Simulation summary

[r²SCAN+rVV10] α-cristobalite SiO2(101) with 4.9 single silanols per nm², band of the Si-O stretch of OH bonded to Si (mixed with the bend of OH bonded to Si; motion of the slab's own bonds; 8 modes per cell) at the reacting site before the step O-H* + SiMe3Cl → O-SiMe2Cl* + CH4, 1.6 nm² cell (remark: not checked against measurements): I_IR per cell (E ⊥ surface) = 620 km/mol
[r²SCAN+rVV10] hydroxylated α-Al2O3(0001) (15.3 bridging OH/nm²), band of the O-H stretch of hydrogen-bonded OH bonded to two Al and Ru (one mode per cell) at the reacting site after the step Ru(chd)(CO)3 → Ru(chd)(CO)2* + CO (chd = 1,3-cyclohexadiene), 1.4 nm² surface cell (remark: not checked against measurements; the product may have lower forms): I_IR per cell (E ⊥ surface) = 15 km/mol
[r²SCAN+rVV10] amorphous InGaZnO4 surface with 6.9 OH groups per nm², band of the skeletal bend at C bonded to three C and N (mixed with the skeletal bend at SiH2 bonded to N and O; the 3rd highest in wavenumber of 3 such; one mode per cell) at the reacting site before the step O-SiH2(NHtBu)* + H2O → O-SiH2(OH)* + tBuNH2 (earlier: SiH2(NHtBu)2 binds at O-H and loses NHtBu as tBuNH2), 1.2 nm² surface cell (remark: not checked against measurements; one small patch, and a learned potential made the glass): I_IR per cell (E ⊥ surface) = 0.1 km/mol
[rev-vdW-DF2] bare W(110) surface, band of the wag of CH2 bonded to C and S (mixed with the rock of CH3 bonded to C; one mode per cell) at the reacting site after the step EtSH → SEt* + H* (EtSH dissociates at a bond to H), 1.1 nm² surface cell (remark: not checked against measurements; the product may have lower forms): I_IR per cell (E ⊥ surface) = 10 km/mol
[rev-vdW-DF2] β-Si3N4(0001) with 6.0 OH/nm² and 6.0 NH/nm², band of the rock of CH3 bonded to N (the 2nd highest in wavenumber of 3 such; 3 modes per cell) at the reacting site after the step O-H* + Hf(NMe2)4 → O-Hf(NMe2)3* + HNMe2, 1.5 nm² surface cell (remark: not checked against measurements; the product may have lower forms): I_IR per cell (E ⊥ surface) = 3.8 km/mol
[PBEsol] HfO2(-111) (monoclinic, hydroxylated, terminal OH 2.3/nm², bridging OH 2.3/nm²), band of the symmetric C-O stretch of O bonded to C and Hf (mixed with the C-C stretch of C bonded to C and two O; one mode per cell) at the reacting site after the step OH* + CF3COOH → O2CCF3* + H2O, 1.3 nm² surface cell (remark: not checked against measurements; the product may have lower forms): I_IR per cell (E ⊥ surface) = 37 km/mol
[r²SCAN+rVV10] bare Ru(0001) surface, band of the antisymmetric C-H stretch of CH3 bonded to three Ru (2 modes per cell) at the reacting site after the step InMe3 → InMe2* + Me*, 1.0 nm² surface cell (remark: not checked against measurements; the product may have lower forms): I_IR per cell (E ⊥ surface) = 0.1 km/mol
[rev-vdW-DF2] bare Mo(110) surface, band of the C-C stretch of CH bonded to two C and Mo (mixed with the bend of CH bonded to two C and Mo; bend of CH bonded to two C and two Mo; the 2nd highest in wavenumber of 3 such; 2 modes per cell) at the reacting site after the step aniline → NHPh* + H* (aniline dissociates at a bond to H), 1.1 nm² surface cell (remark: not checked against measurements; the product may have lower forms): I_IR per cell (E ⊥ surface) = 0.0 km/mol
[rev-vdW-DF2] bare Co(0001), band of the antisymmetric Mo-Cl stretch of Cl bonded to Co and Mo (one mode per cell) at the reacting site after the step MoCl5 → MoCl4* + Cl*, 0.8 nm² cell (remark: not checked against measurements; the product may have lower forms): I_IR per cell (E ⊥ surface) = 0.7 km/mol
[PBEsol] Si(110) slab with a single H atom adsorbed on every top-layer atom, band of the antisymmetric deformation of CH3 bonded to Si (6 modes per cell) at the reacting site after the step Si-H* + SiMe3(NMe2) → Si-SiMe3* + HNMe2, 1.3 nm² surface cell (remark: not checked against measurements; the product may have lower forms): I_IR per cell (E ⊥ surface) = 5.2 km/mol
[PBEsol] O-capped TiN(111), 1 ML O at next-layer N sites, H on one O in three, band of the antisymmetric Ti-O stretch of O bonded to Si and three Ti (2 modes per cell) at the reacting site after the step O-H* + SiMe3(NMe2) → O-SiMe3* + HNMe2, 0.9 nm² surface cell (remark: not checked against measurements; an idealized termination; the product may have lower forms; less sure, as it couples to atoms that were held): I_IR per cell (E ⊥ surface) = 0.0 km/mol
[r²SCAN+rVV10] bare Ir(111), band of the skeletal bend at C bonded to three C and Ru (the higher in wavenumber of 2 such; 2 modes per cell) at the reacting site after the step Ru(EtCp)2 → C14H17Ru* + H* (Ru(EtCp)2 dissociates at a C-H bond of an ethyl's CH3), 1.0 nm² cell (remark: not checked against measurements; the product may have lower forms): I_IR per cell (E ⊥ surface) = 0.3 km/mol